DFT results

Task: estimate the r2SCAN+rVV10 result for Y$_2$C [Fd-3m].
Answer: density 4.61 g/cm³, energy above competing phases 17 meV/atom, cohesive energy 5.88 eV/atom and states at Fermi level 0.62 per eV per atom

Task: estimate the DFT (PBE) result for Cs6PdPt2 [P-62m].
Answer: density 5.54 g/cm³ and cohesive energy 2.11 eV/atom

Task: estimate the r2SCAN meta-GGA result for β-Cr$_2$N [P-31m] (spin polarization neglected).
Answer: density 6.90 g/cm³, cohesive energy 4.17 eV/atom and states at Fermi level 0.96 per eV per atom
As measured, Cr2N (hexagonal, P-31m) has a density of 6.51 g/cm³ (theoretical density) and a cohesive energy of 4.78 eV per atom (atomization enthalpy at 298 K, thermochemical cycle).

Task: estimate the r2SCAN meta-GGA result for Mo$_3$V$_3$Si$_2$ [R32].
Answer: density 7.58 g/cm³, cohesive energy 5.54 eV/atom and states at Fermi level 0.38 per eV per atom

Q: What does r2SCAN+rVV10 give for ZnRbSb [C2/m]?
A: The density is 4.46 g/cm³ and the cohesive energy is 2.20 eV/atom.

Task: estimate the r2SCAN+rVV10 result for CuLi$_3$S$_2$ [Ibam].
Answer: density 2.60 g/cm³, energy above competing phases 17 meV/atom and cohesive energy 3.70 eV/atom

Q: What does DFT (PBE) give for Al$_2$NiScLi$_2$ [Cmcm]?
A: The density is 2.69 g/cm³, the cohesive energy is 3.48 eV/atom and the states at Fermi level is 0.60 per eV per atom.

Q: What does r2SCAN+U give for CoSrO$_3$ [P4$_2$/mnm]?
A: The density is 5.66 g/cm³, the energy above competing phases is 57 meV/atom and the states at Fermi level is 0.23 per eV per atom.
Measurements on CoSrO3 (perovskite, Pm-3m) find a density of 5.605 g/cm³ (from unit-cell volume).

Task: estimate the r2SCAN meta-GGA result for WZnO$_4$ [C2/m].
Answer: density 6.76 g/cm³, energy above competing phases 31 meV/atom and cohesive energy 5.58 eV/atom
As measured, WZnO4 (P2/c) has a density of 7.87 g/cm³.

Task: estimate the r2SCAN meta-GGA result for Sn$_3$Pt$_2$La$_3$ [Cmcm].
Answer: density 9.16 g/cm³, energy above competing phases 88 meV/atom, cohesive energy 5.13 eV/atom and states at Fermi level 0.62 per eV per atom

Task: estimate the r2SCAN+rVV10 result for GaBa$_2$AgO$_4$ [P4/mmm].
Answer: density 6.62 g/cm³, energy above competing phases 58 meV/atom and cohesive energy 4.96 eV/atom

Task: estimate the r2SCAN+U result for FeMnKF$_7$ [Imma].
Answer: density 3.15 g/cm³

Q: What does r2SCAN+D4 give for C$_4$H$_6$S$_4$ [P-1]?
A: The density is 1.65 g/cm³ and the energy above competing phases is 171 meV/atom.

Q: What does r2SCAN meta-GGA give for SnBaN$_2$ [P2$_1$2$_1$2$_1$] (spin polarization neglected)?
A: The density is 6.40 g/cm³ and the cohesive energy is 4.16 eV/atom.

Q: What does r2SCAN+rVV10 give for CaKCl$_3$ [R-3]?
A: The density is 2.04 g/cm³, the energy above competing phases is 32 meV/atom and the cohesive energy is 4.02 eV/atom.
Experimentally, CaKCl3 (chlorocalcite (orthorhombic), Pnma) has a density of 2.16 g/cm³.

Q: What does r2SCAN meta-GGA give for W$_3$BiO$_9$ [Cmcm]?
A: The density is 8.26 g/cm³, the energy above competing phases is 50 meV/atom, the cohesive energy is 6.07 eV/atom and the states at Fermi level is 0.32 per eV per atom.

Task: estimate the r2SCAN meta-GGA result for zinc-blende FeAs [F-43m].
Answer: density 5.14 g/cm³, energy above competing phases 320 meV/atom, cohesive energy 3.55 eV/atom and states at Fermi level 0.05 per eV per atom
In experiments on FeAs (Pnma), the density is 7.83 g/cm³.

Task: estimate the r2SCAN meta-GGA result for AlAg$_2$CuLi$_2$ [I4/mmm].
Answer: density 6.15 g/cm³, cohesive energy 2.91 eV/atom and states at Fermi level 0.27 per eV per atom

Q: What does r2SCAN meta-GGA give for RuSb2Te [P-1]?
A: The density is 7.71 g/cm³, the energy above competing phases is -39 meV/atom and the cohesive energy is 3.72 eV/atom.

Task: estimate the r2SCAN+U result for V$_2$SiO$_5$ [Fddd].
Answer: density 3.88 g/cm³ and energy above competing phases -17 meV/atom

Q: What does r2SCAN meta-GGA give for Eu$_3$CaS$_4$ [Pm-3m]?
A: The density is 5.22 g/cm³, the energy above competing phases is 14 meV/atom, the cohesive energy is 5.00 eV/atom and the states at Fermi level is 0.24 per eV per atom.

Task: estimate the DFT (PBE) result for PtRb$_4$Ge$_4$ [I-4].
Answer: density 3.80 g/cm³, energy above competing phases 17 meV/atom and cohesive energy 2.85 eV/atom

Q: What does r2SCAN meta-GGA give for RhBC$_3$N$_3$ [C2/m] (spin polarization neglected)?
A: The density is 3.32 g/cm³, the cohesive energy is 5.94 eV/atom and the states at Fermi level is 0.112 per eV per atom.

Q: What does r2SCAN+rVV10 give for Li2HfN2 [P-3m1]?
A: The density is 7.46 g/cm³, the energy above competing phases is -112 meV/atom and the cohesive energy is 5.30 eV/atom.